First-principles data

r²SCAN+rVV10 predicts that triclinic ReRhAs2Te2 in P-1 has an enthalpy of formation of -0.36 eV/atom.
r2SCAN predicts that cubic RuCeH3 in Pm-3m has an enthalpy of formation of -0.46 eV/atom.